First-principles data

crystal, theory, electron barrier from the first layer into the second [eV], hole barrier from the first layer into the second [eV], calculated first layer's gap [eV], calculated second layer's gap [eV]
"InAlP (In content 62.5%)/Al0.25Ga0.75As0.75P0.25 heterojunction, pseudomorphic on AlP0.625Sb0.375(001)", HSE06 + SOC, -0.129, -0.499, 2.242, 1.613